DFT results

PET-OMAD-S+D3(BJ) (machine-learned potential) predicts that Al7As2Sb5 (No. 160) has a bulk elastic modulus of 59 GPa.
HSE06 gives Ag2PdPt5 (No. 38) an average volume per atom of 15.7 Å³/atom.
PBEsol predicts that Cu2GeSSe2 (No. 36) (+2.4% biaxial strain parallel to (010)) (remark: without LO-TO splitting) has a highest-frequency Γ mode without LO–TO splitting of 313 1/cm.
r2SCAN predicts that ordered MgS0.5Te0.5 (No. 156) (+1.5% biaxial strain parallel to (0001)) (remark: without LO-TO splitting) has a highest-frequency Γ mode without LO–TO splitting of 346 1/cm.
LDA gives CaRhAs (No. 187) a N(E) within ~0.2 eV of EF of 0.769 states/eV per atom and a Fermi-surface average of vF of 4.470 10⁵ m/s.
LDA predicts that VRh3Ga2 (No. 123) (remark: doubtful: it includes the strain energy of another functional's geometry) has a ΔHf of -0.59 eV atom⁻¹.
LDA predicts that InSiTe3 (No. 162) (+2.4% biaxial strain parallel to (0001)) has a lowest optical phonon frequency at Γ (imaginary shown as negative) of 24.16 1/cm.
PBEsol+D3(BJ) predicts that Au2ZnSnTe4 (No. 121) has a calculated band gap of 0.00 eV.
TM predicts that Hf5Mg (No. 123) has a N(E) within ~0.2 eV of EF of 1.067 states/eV per atom.
LDA gives PtAlF6 (C2/m) (remark: doubtful: it includes the strain energy of another functional's geometry) a ΔHf of -2.39 eV atom⁻¹.
LDA predicts that Ca2Mg3Cu (No. 166) (remark: doubtful: it includes the strain energy of another functional's geometry) has a ΔHf of -0.05 eV atom⁻¹.
SevenNet-l3i5 (machine-learned potential) gives Li2MnSnSe4 (No. 82) a bulk elastic modulus of 31 GPa.
HSE06 predicts that ordered Y2S2Te0.5Se0.5 (No. 12) has an average volume per atom of 28.9 Å³/atom.
HSE06 gives TiNbRu2 (No. 123) (remark: without LO-TO splitting) a highest-frequency Γ mode without LO–TO splitting of 267 1/cm.
PET-MAD-S 1.6 (machine-learned potential) gives InAlAsBi (No. 115) a C44 of 33.49 GPa, a Poisson's ratio νH in the Hill approximation of 0.287, a longitudinal sound speed in the polycrystalline material of 3.736 km/s, a vt (polycrystal) of 2.043 km/s and an elastic Debye temperature θD of 218.1 K.
PBEsol predicts that Li2MgHgN2 (R3m) has a C44 of 71.30 GPa, a Poisson's ratio νH in the Hill approximation of 0.284, a longitudinal sound speed in the polycrystalline material of 4.980 km/s, a vt (polycrystal) of 2.736 km/s and an elastic Debye temperature θD of 400.5 K.